[PBEsol] YAlSi in P-62m, (10-10) surface, 6.0 Å film: work function Φ = 3.1 eV
[HSE03] K2SrZn2S4 in No. 12: calculated band gap = 3.0 eV
[PBEsol] beta′-MoO3 in No. 14, Mn substituting for Mo (4-fold site), 1 in every 8 substituted: calculated maximum gap around the Fermi energy = 0.839 eV, calculated HOMO-LUMO gap = 0.000 eV; vs experiment: undoped MoO3 (Pnma): band gap = 2.9 eV (crystalline)
[HSE06] Cd2Si2P3As in No. 5, Sn substituting for Si, 8.33% Sn doping: a-axis length = 12.11 Å, lattice parameter b = 5.744 Å, lattice constant c = 5.789 Å, average distance from the dopant site to its 4 nearest neighbors = 2.514 Å, change in cell volume per atom = 1.498 %
[PBEsol] Hf2NbSiC4 in No. 26, neutral Hf vacancy (site 1 of 2), calculated in a cell of 32 atoms (remark: doubtful: the average over energy may be far from the value at the Fermi level itself, and can even change the other way): near-Fermi-level density of states (DOS, window half-width ≈ 0.4 eV) = 0.238 states/eV per atom
[HSE06] Zn4SSe3 in No. 8, (010) surface, slab thickness = 5.9 Å: calculated band gap = 3.1 eV
[PBEsol] Nb3CrAl2C2 in No. 156, In substituting for Al (15-fold site), 1 in every 8 substituted: energy of substitution = 0.5 eV
[LDA] CaTi2O4 in No. 63: near-Fermi-level density of states (DOS, window half-width ≈ 0.4 eV) = 0.432 states/eV per atom
[r2SCAN] SrBe2N2 in No. 140: formation energy = -1.2 eV per atom
[LDA] Ba3Sn8Bi in P3m1 (remark: doubtful: it includes the strain energy of another functional's geometry): formation energy = -0.4 eV per atom
[PBEsol] α-PbO2-type SnO2 in No. 60, Ir substituting for Sn, 1 in every 8 substituted: total spin moment per cell = 1.001 μ_B, maximum site-projected spin moment = 0.497 μ_B
[PBEsol] HgZn3S3Se in No. 160, neutral Hg on the S site (site 3 of 3), relative to the pure elements, supercell of 32 atoms: ΔEf = 2.7 eV
[HSE06] GdCuS2 in No. 14, (110) surface, slab thickness = 9.3 Å: calculated band gap = 2.2 eV
[HSE06] Ca2Ir3AuGe4 in No. 115, neutral Ge vacancy (site 2 of 3), calculated in a cell of 40 atoms: near-Fermi-level density of states (DOS, window half-width ≈ 0.4 eV) = 0.456 states/eV per atom
[HSE06] RaCoTeO6 in No. 149: maximum site-projected spin moment = 1.060 μ_B
[GAM] CoAg2Cu2 in No. 139, (001) surface, slab thickness = 9.0 Å: near-Fermi-level density of states (DOS, window half-width ≈ 0.2 eV) = 0.806 states/eV per atom, spin polarisation of the electronic states near the Fermi level = -65.36 %, maximum site-projected spin moment = 1.890 μ_B
[LDA] CuInSn2 in No. 123, neutral In vacancy, calculated in a cell of 32 atoms: near-Fermi-level density of states (DOS, window half-width ≈ 0.4 eV) = 0.405 states/eV per atom
[LDA] stannite Cu2ZnGeSe4 in I-42m, Fe substituting for Cu, 1 in 8 (remark: doubtful: the moment doesn't fit the electron count, so bands are partly filled on this k-mesh): total spin moment per cell = 3.374 μ_B, maximum site-projected spin moment = 2.846 μ_B
[HSE03] YTi6Sn4 in No. 166: calculated band gap = 0.0 eV
[MACE-MPA-0 (machine-learned potential)] LaRuPd2Al4 in No. 166, neutral N interstitial, relative to the pure elements, supercell of 32 atoms: ΔEf = -1.7 eV
[r2SCAN+rVV10] V3C2 in Cmcm, (010) surface, 4.6 Å film: near-Fermi-level density of states (DOS, window half-width ≈ 0.2 eV) = 0.748 states/eV per atom
[HSE06] Y3Zr2N4 in No. 164, neutral Y vacancy (6-fold site), calculated in a cell of 36 atoms: near-Fermi-level density of states (DOS, window half-width ≈ 0.4 eV) = 0.369 states/eV per atom
[HSE06] AlB2-type VB2 in No. 191, La substituting for vanadium, 1 in every 8 substituted: energy of substitution = 6.6 eV
[HISS+SOC] LiInW2O8 in C2/c, Cu substituting for Li, 1 in 4: calculated maximum gap around the Fermi energy = 2.407 eV, calculated HOMO-LUMO gap = 2.407 eV
[vdW-DF-C09] fcc Rh, substitutional Sc atom, 1 in every 27 substituted: near-Fermi-level density of states (DOS, window half-width ≈ 0.4 eV) = 1.357 states/eV per atom
[TM] NiPd2Fe in No. 123 (remark: doubtful: it includes the strain energy of another functional's geometry): ΔH_mix relative to Ni3Fe (Pm-3m) and Pd3Fe (Pm-3m) = 31.60 meV atom⁻¹
[r2SCAN] Rb2Mg3GeP4 in No. 21, Si substituting for P, 1 in every 16 substituted: energy of substitution = 2.5 eV
[rVV10] CrPd2O6 in No. 12, 2D sheet, number of layers: 3: cleavage energy Ecl = 0.5 J/m²
[PBEsol] YTl2InBr6 in No. 146: calculated maximum gap around the Fermi energy = 2.831 eV, calculated HOMO-LUMO gap = 2.831 eV
[LDA] HfTiS2Se2 in Pm, sheet, 1 layer (remark: doubtful): electron affinity = 5.7 eV
[PBEsol] ScMo5 in No. 12, (100) surface, slab thickness = 19.1 Å: near-Fermi-level density of states (DOS, window half-width ≈ 0.2 eV) = 0.869 states/eV per atom
[HSE06] TiNb3Ir4Co4 in Imm2 (remark: doubtful: it includes the strain energy of another functional's geometry): ΔH_mix relative to NbIrCo (P63/mmc) and TiIrCo (P63/mmc) = -5.892 meV atom⁻¹